We ran PBEsol ΔSCF on r2SCAN+rVV10 geometries on a Cl atom (in Cl4Si2; bonded to Si; one of 4 alike) of the adsorbed product of the step O-H* + O-Si(SiCl3)Cl2* → (O)2Si(SiCl3)Cl* + HCl (earlier: Si2Cl6 binds at O-H and loses Cl as HCl; SiCl3 = trichlorosilyl) on InGaZnO4 (amorphous, 6.9 surface OH per nm²) (surface concentration Γ = 0.86 nm⁻²) (remark: its lab check passed, but had no case like this; one small patch, and a learned potential made the glass; the surface is metastable, as it has a lower form; the product may have lower forms) and found that its Cl 2p3/2 core-level binding energy (CLBE, from the surface's pre-adsorption vacuum level, aligned to one measured peak) is 205.11 eV. We ran PBEsol with a finer k-mesh on r2SCAN+rVV10 geometries on a shorted metal-ferroelectric-metal structure of Pca2_1 Hf0.5Zr0.5O2(001) with Mo(110) as top and bottom electrodes (8-cation-plane ordered alloy film, Mo (bcc) strained to match, abrupt contacts, up-polarized single-domain state, P vs. cubic fluorite, top contact with 1/2 added N per terminal cation) (remark: the same calculation in HSE06 missed its lab check) and found that its electron barrier Φe at the interface with negative bound polarization charge is 1.41 eV, its electron barrier Φe at the interface with positive bound polarization charge is 1.36 eV, its φBp at the interface where P points from the electrode into the film is 2.64 eV and its hole SBH at the interface on the head side of the polarization vector is 2.69 eV. We ran PBE0-D3(BJ)//ωB97X-D3(BJ) on the gas-phase adduct of CuCl with N2H4 preceding oxidative addition to form Cu(NH2)2Cl (singlet state) (remark: not checked against measurements) and found that its H_rel (298 K, separated reactants as zero) is -161.0 kJ mol⁻¹. When 3C-SiC (F-43m) containing 1.5×10²¹ cm⁻³ of substitutional Te_C (3.12% of the C sublattice) (neutral dopants arranged periodically, fixed undoped r2SCAN cell, without spin-orbit interaction) is calculated with LAK on r2SCAN geometries (remark: not checked against measurements), the dopant-induced shift of the lowest CBM sublevel is -0.963 eV, the fraction of conduction-band-edge spectral weight in the lowest of the split levels is 31 %, the shift of the second-lowest split CBM level upon doping is 0.014 eV and the spectral weight of the second-lowest level of the split conduction band edge is 66 %. We ran a collision-limit estimate on ωB97M-V//PBE0-D3(BJ) with Lindemann falloff on the gas-phase reaction Mo((CH3)3CN)2(N(CH3)2)2 → Mo(CH3C(CH3)N)((CH3)3CN)(N(CH3)2)2 + CH3 (remark: not checked against measurements) and found that its upper-limit log10 k (k in s⁻¹) at 300 °C with 100 Pa of N2 as bath gas is -3.5. We ran rev-vdW-DF2 on Al(CH3)2* on Al/Ni-terminated NiAl(110) precovered with 7.5 Cl*/nm² (0.94 nm² surface supercell) (remark: the layer rearranges into a higher form than its reference, and a lower one may exist) and found that its shortest interfacial Al–Ni bond, adsorbate Al to surface Ni is 2.39 Å, its shortest bond between an Al atom of the adsorbate and an Al atom of the surface is 2.72 Å, its shortest interfacial C–Al bond, adsorbate C to surface Al is 2.25 Å, its maximum Al-C bond length within the adsorbate is 2.12 Å and its maximum C-H bond length within the adsorbate is 1.11 Å. We ran PBE0-D3(BJ)/SMD//B3LYP-D4 on the aqueous-phase reaction of HF with Si(SiH3)F2-SiH3 (Si cluster model) that breaks the Si-Si bond (plus 6 explicit H2O, etchant conc. 1 M, proceeding associatively) (remark: this method missed its lab check; the change with temperature is unreliable; B3LYP-D4 and ωB97M-V disagree, so the saddle may be misplaced) and found that its common logarithm of the transition-state theory (TST) rate per bond per second in 1 molar etchant at 80 °C is -1.4. We ran HSE on PbPdY [P-62m] (r2SCAN-relaxed structure) and found that its Sharvin conductance per unit area through the (0001) plane is 0.436 ×10¹⁵ S/m², its Sharvin conductance per unit area through the (10-10) plane is 0.153 ×10¹⁵ S/m², its Sharvin conductance per unit area through the (11-20) plane is 0.151 ×10¹⁵ S/m² and its Sharvin conductance per unit area through the (10-11) plane is 0.389 ×10¹⁵ S/m². We ran HSE06-D3(BJ)//r2SCAN+rVV10 on the reaction [C2H3O2]* + Mo(CO)6 → [C2H3O2]Mo(CO)5* + CO at a full inhibitor layer of acetic acid (bound by AcOH + OH* → C2H3O2* + H2O; 3.4 per nm²), less one molecule per cell, on amorphous SiO2 with 4.1 OH per nm² (1.45 nm² cell) (remark: not checked against measurements; one patch of a glass that a learned potential made; the slab has a lower form) and found that its ΔE‡ relative to the separated reactants is 0.83 eV, its energy barrier with respect to the adsorbed state is 1.49 eV, its final-state energy with products adsorbed, relative to reactants at infinite separation is 0.21 eV and its ΔE_rxn (separated reactants → separated products) is 0.43 eV. We ran rev-vdW-DF2 on a single Sb_Si defect 4.4 Å beneath the Si-terminated t-WSi2(112) surface (remark: this method missed its lab check on pure metals) and found that its E_form(Sb_Si) with respect to SbH3(g) − 3/2 H2(g) and solid Si is 0.53 eV. We ran PBE0-D3(BJ)/SMD//B3LYP-D4 on the Si–C cleavage reaction of Si(CH2SiH3)2F-CH2SiH3 (a cluster modeling SiC or SiCO) with HF in water (plus 3 explicit H2O, etchant conc. 1 M, proceeding associatively) (remark: this method missed its lab check) and found that its reactant-complex free energy at 25 °C, referenced to the free reactants is 25.7 kJ mol⁻¹, its ΔG of the adduct intermediate with respect to the separate reactants at 25 °C is 69.8 kJ mol⁻¹, its Gibbs free energy change from the separate reactants to transition state 2 (Si–C bond rupture with 2 H transfers) at 25 °C is 164.2 kJ mol⁻¹ and its Gibbs free energy change from the separated reactants to the product complex at 25 °C is -62.2 kJ mol⁻¹. We ran ωB97M-V/SMD//B3LYP-D4 with 12 explicit outer waters on the [Fe(C3H7NO2)(OH)(H2O)4]²⁺ complex in water (octahedral, sextet, ligand bound by 1 carboxyl O, protonated at amine N; ligand, in any protonation state: β-alaninate) and found that its total IAO charge on the outer water molecules is 0.54 e. We ran HSE on Ge-doped t-ZrO2 (P42/nmc, 12.5% Ge on cation sites) (unstressed, disorder represented by a single Zr28Ge4O64 quasirandom cell) (remark: not checked against measurements; the tetragonal cell is distorted, and is tetragonal only on average) and found that its shortest cell edge in the pseudocubic setting is 5.043 Å, its second-longest pseudocubic lattice parameter is 5.046 Å and its max(apc, bpc, cpc) is 5.255 Å. When the reaction CH3OH* + F* → CH3O* + HF* on Mo(110) precovered with 10.7 F per nm² (1.12 nm² cell) is calculated with harmonic transition-state theory on rev-vdW-DF2 (remark: this method missed its lab check on clean surfaces' barriers; an adsorbed state may be short-lived; the layer has a lower arrangement that the search missed), the log10 of the reverse rate constant in s⁻¹ at 300 °C, per site at unit coverages is 10.6. When an O atom (in C2F3O2; bonded to C; accepting 2 H bonds from O) of reacted CF3COOH (split into C2F3O2 (on Zr) and H (on O)) on hydroxyl-covered monoclinic ZrO2(-111) with a bridging OH density of 4.5 × 10¹⁴ cm⁻² (surface concentration Γ = 0.75 nm⁻²) is calculated with r2SCAN ΔSCF on r2SCAN+rVV10 geometries (remark: not checked against measurements; other products may be lower), the O 1s binding energy minus that of O bonded to C in gaseous CF3COOH is -2.35 eV, the initial-state contribution to the O 1s core-level shift relative to O bonded to C in gas-phase CF3COOH is -0.56 eV and the electronic relaxation part of the oxygen 1s XPS shift, referenced to O attached to C in CF3COOH vapour is -1.79 eV. We ran ωB97M-V//ωB97X-D3(BJ) on the gas-phase electron-impact dissociative ionization e + SiFClBr → SiFCl⁺ + Br + 2e (remark: not checked against measurements) and found that its thermochemical onset at 0 K is 11.95 eV. When the Ge_N defect in α-GaN (charge 0, spin 1/2, about C1 symmetry, nucleus: N with 4 Ga at 1.93 to 1.97 Å, 3.27 Å from the atom with the most spin) is calculated with HSE, the ¹⁴N HFC principal value Aii (lowest in magnitude) is 8.71 MHz, the ¹⁴N A-tensor eigenvalue of intermediate magnitude is 8.77 MHz, the ¹⁴N hyperfine A-tensor eigenvalue with the largest absolute value is 20.0 MHz and the core spin-polarisation contribution to the ¹⁴N Fermi contact term is -3.61 MHz. We ran RPBE on r2SCAN+rVV10 geometries on a shorted capacitor of polar (Pca21) HfO2 (001) between B-ended ZrB2(0001) electrodes (8 cation planes thick, AlB2-type ZrB2 strained to fit the film, abrupt single-domain model, polarization counted from cubic fluorite) (remark: the same calculation in HSE06 missed its lab check) and found that its electron barrier Φe at the interface with negative bound polarization charge is 2.28 eV, its electron barrier Φe at the interface with positive bound polarization charge is 2.99 eV, its φBp at the interface where P points from the electrode into the film is 2.39 eV and its hole SBH at the interface on the head side of the polarization vector is 1.68 eV. We ran HSE06 on r2SCAN geometries on an O atom (bonded to 4 In; 3.56 Å from the defect) at interstitial H (charge -1; as H on metal; nearest metals In at 1.9 Å, In at 2.3 Å, In at 2.9 Å, Ga at 3.1 Å and Ga at 3.4 Å) in non-crystalline In–Ga–Zn oxide with [In]:[Ga]:[Zn] = 10:1:1 (remark: such values missed their lab check; a learned potential made the glass; usually not the lowest form at this charge) and found that its ¹⁷O C_Q is 1.85 MHz. We ran GGA-PBEsol on La2O3 [P-3m1] (A-type structure, in tension along [10-10], other stresses relaxed) and found that its tensile stress (true) at 25.6% extension is 11.8 GPa, its tensile stress (true) at 26.2% extension is 11.2 GPa and its tensile stress (true) at 27.5% extension is 9.66 GPa. We ran PBE0-D3(BJ) on r2SCAN+rVV10 geometries on one HF molecule in porous organosilicate glass (SiCOH) with two methyl groups to three Si (modelled as Si27C18O45H54) (remark: not checked against measurements; the glass is a bond-switching model) and found that its energy of solution at the energetically preferred site (w.r.t. the free gas, negative means bound, median of 5 model cells) is -0.46 eV. When an O vacancy near the interface of Al2O3 on 4H-SiC(0001) (4.8 Å into the amorphous Al2O3 from interface 1, the Si face, (0001), of 4H-SiC against Al2O3, at a site bonded to 4 Al) is calculated with HISS (remark: one site in one model; a lower structure may be missing; the same calculation in HSE06 missed its lab check), the spacing of the (q/q−1) and (q+1/q) charge transition levels, U_eff = ε(q/q−1) − ε(q+1/q), at q = +1 is -0.41 eV. When the gas-phase reaction Al(N(CH3)2)2(iPr-amd) → Al(CH3CH(CH2)NC(CH3)NCH(CH3)CH3)(N(CH3)2) + HN(CH3)2 (iPr-amd: N,N'-diisopropylacetamidinate) is calculated with r2SCAN-D4//PBE0-D3(BJ) (remark: not checked against measurements), the ΔH_298K of reaction is 212.8 kJ mol⁻¹. When RuO2* dissociation to RuO* + O* at the (0001) surface of ruthenium is calculated with harmonic transition-state theory on rev-vdW-DF2 (remark: this method missed its lab check on barriers), the log10 of the rate constant of the forward reaction in s⁻¹ at 200 °C is 10.8, the log10 of the rate constant of the forward reaction in s⁻¹ at 300 °C is 11.2, the log10 of the rate constant of the forward reaction in s⁻¹ at 400 °C is 11.4, the log10 of the reverse rate constant in s⁻¹ at 300 °C, per site at unit coverages is 6.9 and the log10 of the reactive uptake coefficient per gas-surface collision at T = 300 °C is 0.0.